Simulation summary

compound  symmetry  system  observed  theory  theoretical band gap E_g [eV]
tetragonal Ca2CrO3Cl  P4/nmm  -  -  HSE06+D3(BJ)  3.8
tetragonal CaFe2Si2  I4/mmm  -  -  DFT (r2SCAN)  0.0
hexagonal MnS (manganese monosulfide)  P6_3mc  fixed MgS cell  -  hybrid DFT (HSE06)  2.2
monoclinic C4H10N4Se2  P2_1/c  -  -  DSH  4.9
tetragonal NiO (nickel monoxide)  I4/mmm  ↑↑↓ spin order  NiO (phase not stated): band gap = 3.7 eV (from high-temperature measurements, conductivity and photoconductivity)  HSEsol  3.6
PdN2F14  I4/m  +1.5% biaxial strain in the (001) plane  -  rev-vdW-DF2  1.9
Kr  P63/mmc  -  Kr (solid, Fm-3m): band gap = 11.7 eV (20 K, optical absorption)  HSE06+D3  8.6
trigonal SiP2O6F2  P-3  under biaxial strain of +0.75% in the (0001) plane  -  r2SCAN+D3(BJ)  7.3
monoclinic GaBr2I  C2/m  -  -  rev-vdW-DF2  1.5
MgGe3S2Se2  R-3m  -  -  DFT (LDA)  0.4
ScRhPb  Pnma  -  -  hybrid DFT (HSE06)  0.0
orthorhombic Ru2Ni3Ag3  Pmm2  -  -  hybrid DFT (HSE06)  0.0